crystal; space group; case; theory; remark; result; experiment
Ag2In3Sn4; #12; -; r²SCAN; -; density of states at the Fermi level with spin-orbit coupling 0.44 per eV per atom; -
MgIn2O4 (magnesium indate); #74; -; r²SCAN+SOC; -; "VB spin splitting 0.00 meV; valence-band spin-splitting strength αv 0.00 eV Å; spin-splitting energy ΔE (CB) 0.00 meV; linear spin-splitting coefficient of the conduction band 0.00 eV Å"; -
Ti8VSn2; #71; -; r²SCAN; -; "⟨V_Bader⟩(Ti) 14.6 Å³; ⟨V_Bader⟩(V) 20.0 Å³; ⟨V_Bader⟩(Sn) 29.7 Å³"; -
HgInNpI6; #149; 237Np Mössbauer effect; r²SCAN; -; Np IS vs. NpAl2 27 mm/s; -
Sc3PdAl3Si2; #189; -; r²SCAN; -; density of states at the Fermi energy 0.40 per eV per atom; -
C14H16O4Se; #15; -; r²SCAN+SOC; -; "VB spin splitting 0.00 meV; valence-band spin-splitting strength αv 0.00 eV Å; spin-splitting energy ΔE (CB) 0.00 meV; linear spin-splitting coefficient of the conduction band 0.00 eV Å"; -
BaCa2Al9; R-3m; -; r²SCAN; metallic, and in good metals electrons carry most of the heat; "K/μ 1.73; longitudinal acoustic velocity 5.95 km/s; shear sound velocity 3.40 km/s; average acoustic velocity 3.77 km/s; Debye temperature θD 405 K; minimal lattice thermal conductivity (k_min) 0.92 W m-1 K-1"; -
rocksalt lead monotelluride; -; -; r²SCAN+rVV10; -; "∂Eg/∂p -48.4 meV/GPa; computed V(dE_g/dV) 2.17 eV; computed hydrostatic deformation potential of the lowest direct gap (dE/d ln V) 2.17 eV; bulk modulus 44.9 GPa"; pressure slope of the gap = -70 meV/GPa, bulk modulus = 41 GPa (cubic, 293 K, polycrystal average from single-crystal data)